Computed values

With HSE06 hybrid DFT, we obtain for vanadium substituting for Si in 4H-SiC (4H polytype, charge 0, spin 1/2, on the quasi-cubic site of Si, about Cs symmetry, nucleus: Si with 4 C at 1.87 to 1.90 Å, 3.13 Å from the atom with the most spin, mean of 4 alike) (remark: the isotropic part lacks core polarization) a ²⁹Si isotropic hyperfine coupling constant of -23.2 MHz and an anisotropic HF interaction constant b for ²⁹Si (defined by A∥ = a + 2b) of -1.60 MHz.